When a sheet of WSTe is calculated with r2SCAN+D3(BJ) (remark: doubtful), the E_vac − E_CBM is 3.1 eV. When a two-dimensional crystal of BSe (two layers, turned 180°, Se over B) is calculated with r2SCAN+rVV10, the E_vac − E_CBM is 3.1 eV. When a two-dimensional crystal of Sb2S2Te (two layers, parallel, S over S) is calculated with HSE06+D3, the E_vac − E_CBM is 4.7 eV. We ran DFT-HSE06 on a sheet of Pb2Bi2S5 (two layers, parallel, S over a deeper S) and found that its E_vac − E_CBM is 5.2 eV. When a sheet of GaAlSeS (two layers, turned 180°, Se over S) is calculated with HISS (remark: doubtful), the E_vac − E_CBM is 3.2 eV. When a sheet of GaTeSiAs (two layers, turned 180°, Te over Si) is calculated with HSE12 (remark: doubtful), the E_vac − E_CBM is 4.4 eV. When a two-dimensional crystal of ZrSeHI (two layers, parallel, Se over H) is calculated with rev-vdW-DF2 (remark: doubtful), the E_vac − E_CBM is 2.9 eV. When a two-dimensional crystal of PbAt2 (two layers, parallel, At over a deeper At) is calculated with rVV10, the E_vac − E_CBM is 4.2 eV. When a two-dimensional crystal of InGaSSe2 is calculated with LAK (remark: doubtful), the E_vac − E_CBM is 3.7 eV. When a two-dimensional crystal of Po3Bi2 (two layers, turned 180°, Po over Po) is calculated with r2SCAN+D3(BJ), the E_vac − E_CBM is 4.4 eV. When a two-dimensional crystal of VSe2H (two layers, turned 180°, Se over Se) is calculated with HSE06+D3, the E_vac − E_CBM is 4.0 eV. When a sheet of SnAt2 is calculated with sX-LDA, the E_vac − E_CBM is 4.1 eV. When a two-dimensional crystal of scandium selenide Sc2Se3 is calculated with rev-vdW-DF2, the E_vac − E_CBM is 5.1 eV. We ran EV93 on a sheet of SnHgSe2 (two layers, turned 180°, Se over Sn) (remark: doubtful) and found that its E_vac − E_CBM is 3.6 eV. When a sheet of GeP (two layers, parallel, P over a deeper P) is calculated with rVV10, the E_vac − E_CBM is 4.8 eV. When a sheet of MgSnSi2O6 (two layers, parallel, Sn over Mg) is calculated with r2SCAN+D3(BJ) (remark: doubtful), the E_vac − E_CBM is 0.6 eV.